Computed values

Task: estimate the PET-MAD-S 1.6 (machine-learned potential) result for calcium metavanadate(1 1 0) (C2/m, No. 12) (13.8 Å thick film).
Answer: surface energy per unit area 0.56 J/m2

Q: What does DFT (PBEsol) give for Zn2SeTe(11-20) (P3m1, No. 156) (8.3 Å thick film)?
A: The E_vac − E_VBM is 5.51 eV.

Task: estimate the hybrid DFT (HSE06) result for InGaPSb (P3m1).
Answer: calculated band-gap energy 0.66 eV

Task: estimate the DFT (PBE) result for the Sb_Zr defect in TiZrBa2O6 (Fm-3m, No. 225) (substituted fraction x = 1/4) (remark: doubtful).
Answer: substitution energy E_sub 6.97 eV

Q: What does DFT (PBE) give for a (100)-oriented slab of CaCO (t ≈ 9 Å, outermost C atoms replaced with Ge)?
A: The near-Fermi-level density of states (DOS, window half-width ≈ 0.2 eV) is 0.476 states/eV per atom.

Q: What does DFT (PBEsol) give for the (001) surface of galena (PbS) (Fm-3m) (18.1 Å film) (remark: doubtful: it includes the strain energy of another functional's geometry)?
A: The surface energy per unit area is 0.23 J/m2.

Task: estimate the PW91 result for Al2Ni3Be(0 1 0) (Cmmm, No. 65) (6.0 Å thick film) (remark: doubtful: it includes the strain energy of another functional's geometry).
Answer: surface energy per unit area 1.59 J/m2

Task: estimate the DFT (PBEsol) result for Co substituting for Li in LiGaSe2 (P-4m2) (1 in 8) (remark: doubtful).
Answer: substitution energy E_sub 2.83 eV

Task: estimate the TPSS result for the Va_Se⁰ defect (site 2 of 3) in Pt2SSe3 (P3m1, No. 156) (24-atom host supercell).
Answer: near-Fermi-level density of states (DOS, window half-width ≈ 0.4 eV) 0.262 states/eV per atom

Task: estimate the hybrid DFT (HSE06) result for an ultrathin sheet of GeBiGaSe4.
Answer: E_vac − E_CBM 4.63 eV

Q: What does DFT (PBEsol) give for a (110)-oriented slab of europium monoxide (t ≈ 9 Å, outermost Eu atoms replaced with Y)?
A: The maximum spin magnetic moment on a single atom is 6.578 μ_B.

Q: What does DFT (PBEsol) give for AuScGe(10-10) (P6_3mc, No. 186) (11.2 Å thick film)?
A: The mean NN distance is 2.657 Å, the height difference between the highest and lowest nuclei in the film is 10.03 Å and the minimum interatomic distance is 2.568 Å.

Task: estimate the PET-MAD-S 1.6 (machine-learned potential) result for TlBiSeTe (R3m).
Answer: K_0 30 GPa

Q: What does DFT (r2SCAN) give for Nb2CuKO6 (R32, No. 155)?
A: The ρ_calc is 5.369 g cm⁻³, the mean NN distance is 2.060 Å, the cell length a is 5.421 Å, the c-axis lattice parameter is 14.02 Å, the mean separation ⟨d⟩ between copper and its 3 closest neighbors is 2.134 Å and the mean separation ⟨d⟩ between potassium and its 3 closest neighbors is 2.542 Å.

Task: estimate the PET-MAD-S 1.6+D3(BJ) (machine-learned potential) result for an ultrathin sheet of Sn3SSe5 (R3, No. 146) (layer count 2).
Answer: cleaving energy 0.31 J/m2

Q: What does DFT (LDA) give for an ultrathin sheet of BiSbTe3 (C2/m, No. 12) (1L)?
A: The E_vac − E_CBM is 4.59 eV.

Q: What does HSE06@PBE give for Sn2GeSeTe2(11-20) (P3m1, No. 156) (4.3 Å thick film)?
A: The calculated E_g^dir is 1.303 eV.

Task: estimate the DFT (r2SCAN) result for NbTaK2O6 (R3m, No. 160) (remark: doubtful: it includes the strain energy of another functional's geometry).
Answer: mixing energy relative to KNbO3 and KTaO3 in the R3m structure 4.713 meV atom⁻¹

Q: What does DFT (r2SCAN) give for HgGeSe2(1 0 0) (Pmn2_1, No. 31) (7.8 Å thick film)?
A: The E_vac − E_VBM is 5.69 eV.

Q: What does DFT (LDA) give for TiHf3O8(0 1 0) (Immm, No. 71) (10.0 Å thick film)?
A: The calculated E_g^dir is 2.299 eV.

Task: estimate the DFT (r2SCAN) result for Al2In3P2As3(11-20) (R3m, No. 160) (8.3 Å thick film).
Answer: calculated E_g^dir 1.768 eV

Task: estimate the DFT (r2SCAN) result for AlNbO4 (Pbcn).
Answer: formation energy per atom -3.08 eV atom⁻¹

Task: estimate the hybrid DFT (HSE06) result for Sb4SeTe5(0 1 0) (C2/m, No. 12) (4.2 Å thick film).
Answer: E_vac − E_CBM 3.49 eV

Task: estimate the DFT (r2SCAN) result for PbMgO2 (P4/nmm, No. 129).
Answer: calculated band-gap energy 2.31 eV